Simulation summary

1. amorphous In-Ga-Zn oxide (In:Ga:Zn = 1:3:2), Ga atom (bonded to 4 O; 1.94 Å from the defect) at an O vacancy (charge 0; the missing O was bonded to 3 Ga; nearest metals Ga at 1.4 Å, Ga at 1.7 Å, Ga at 1.9 Å, Zn at 3.5 Å and Zn at 3.5 Å): LAK on r²SCAN geometries (remark: such values missed their lab check; a learned potential made the glass) NQCC C_Q for Ga-71 28.0 MHz
2. amorphous In-Ga oxide (In:Ga = 1:1), Ga atom (bonded to 4 O; 2.80 Å from the defect) at interstitial H (charge +1; as a hydroxyl; nearest metals In at 2.7 Å, Ga at 2.7 Å, In at 2.7 Å, Ga at 2.8 Å and In at 2.9 Å): r2SCAN (remark: such values missed their lab check; a learned potential made the glass; includes a lasting rearrangement of the glass) NQCC C_Q for Ga-71 6.7 MHz, asymmetry parameter η of the electric field gradient tensor 0.35
3. amorphous In-Ga oxide (In:Ga = 3:1), Ga atom (bonded to 5 O at 1.85 to 2.09 Å), defect-free, quenched sample 3: LAK on r²SCAN geometries (remark: such values missed their lab check; a learned potential made the glass) NQCC C_Q for Ga-71 -27.9 MHz
4. amorphous InGaZnO4 (cooled at 270 K/ps), Ga atom (bonded to 4 O at 1.83 to 1.87 Å), defect-free, quenched sample 3: r2SCAN (remark: such values missed their lab check; a learned potential made the glass; the sign means little, as η is near 1) NQCC C_Q for Ga-71 -15.5 MHz, asymmetry parameter η of the electric field gradient tensor 0.95
5. amorphous Ga2O3, Ga atom (bonded to 4 O and 1 H; to 5 O without the defect; 1.80 Å from the defect) at an O vacancy holding two H (charge 0; as two H on metals; the missing O was bonded to 4 Ga; nearest metals Ga at 1.8 Å, Ga at 2.1 Å, Ga at 2.2 Å, Ga at 2.3 Å and Ga at 3.2 Å): HSE06 on r²SCAN geometries (remark: such values missed their lab check; a learned potential made the glass) NQCC C_Q for Ga-71 -15.7 MHz
6. a-In–Ga–Zn–O with cation ratio In:Ga:Zn = 1:3:6, Ga atom (with a share of the trapped electrons; neighbours O at 1.80, 1.81 and 1.83 Å; nearest metal Zn at 3.08 Å; 2.48 Å from the defect) at an O vacancy (charge 0; the missing O was bonded to 1 Ga and 3 Zn; nearest metals Zn at 1.4 Å, Zn at 1.6 Å, Zn at 2.0 Å, Ga at 2.5 Å and Zn at 2.9 Å): LAK on r²SCAN geometries (remark: such values missed their lab check; a learned potential made the glass) NQCC C_Q for Ga-71 56.4 MHz, asymmetry parameter η of the electric field gradient tensor 0.26
7. a-In–Ga–Zn–O with cation ratio In:Ga:Zn = 3:1:2, Ga atom (bonded to 4 O; 3.06 Å from the defect) at interstitial H (charge +1; as a hydroxyl; nearest metals Zn at 2.2 Å, Ga at 2.5 Å, Ga at 2.8 Å, Zn at 2.8 Å and In at 3.0 Å): LAK on r²SCAN geometries (remark: such values missed their lab check; a learned potential made the glass; the sign means little, as η is near 1) NQCC C_Q for Ga-71 11.1 MHz
8. amorphous Ga-Zn oxide (Ga:Zn = 1:1), Ga atom (bonded to 4 O; 2.31 Å from the defect) at interstitial H (charge -1; as a hydroxyl; nearest metals Ga at 2.3 Å, Zn at 2.5 Å, Zn at 2.8 Å, Zn at 2.9 Å and Zn at 3.0 Å): r2SCAN (remark: such values missed their lab check; a learned potential made the glass; metals trap two of the electrons, and in HSE06 such forms are almost never as stable as charge +1; includes a lasting rearrangement of the glass; the sign means little, as η is near 1) NQCC C_Q for Ga-71 -12.4 MHz, asymmetry parameter η of the electric field gradient tensor 0.92
9. a-In–Ga–Zn–O with cation ratio In:Ga:Zn = 1:2:1, Ga atom (bonded to 4 O at 1.84 to 1.86 Å), defect-free, melt-quenched sample 3: HSE06 on r²SCAN geometries (remark: such values missed their lab check; a learned potential made the glass) NQCC C_Q for Ga-71 10.9 MHz
10. non-crystalline Ga-Zn oxide of metal composition Ga:Zn = 2:1, Ga atom (bonded to 4 O at 1.81 to 1.87 Å), defect-free, melt-quenched sample 2: HSE06 on r²SCAN geometries (remark: such values missed their lab check; a learned potential made the glass) NQCC C_Q for Ga-71 16.9 MHz
11. a-In–Ga–Zn–O with cation ratio In:Ga:Zn = 1:4:1, Ga atom (bonded to 5 O; 3.39 Å from the defect) at interstitial H (charge -1; as H on metal; nearest metals Ga at 1.6 Å, Ga at 2.5 Å, In at 2.7 Å, Ga at 2.9 Å and Ga at 3.4 Å): r2SCAN (remark: such values missed their lab check; a learned potential made the glass; usually not the lowest form at this charge) NQCC C_Q for Ga-71 -8.1 MHz, asymmetry parameter η of the electric field gradient tensor 0.26
12. non-crystalline In-Ga oxide of metal composition In:Ga = 1:5, Ga atom (bonded to 5 O; 3.52 Å from the defect) at interstitial H (charge +1; as a hydroxyl; nearest metals Ga at 2.4 Å, Ga at 2.5 Å, In at 2.7 Å, Ga at 2.8 Å and Ga at 3.0 Å): r2SCAN (remark: such values missed their lab check; a learned potential made the glass) NQCC C_Q for Ga-71 19.6 MHz, asymmetry parameter η of the electric field gradient tensor 0.75
13. a-In–Ga–Zn–O with cation ratio In:Ga:Zn = 2:2:1, Ga atom (bonded to 4 O at 1.82 to 1.89 Å) (the lower in coupling of 2 such), defect-free, melt-quenched sample 7: r²SCAN with semicore states (remark: such values missed their lab check; a learned potential made the glass) NQCC C_Q for Ga-71 -10.4 MHz
14. a-In–Ga–Zn–O with cation ratio In:Ga:Zn = 5:1:3, Ga atom (bonded to 4 O at 1.80 to 1.92 Å), defect-free, melt-quenched sample 1: r²SCAN with semicore states (remark: such values missed their lab check; a learned potential made the glass) NQCC C_Q for Ga-71 -20.3 MHz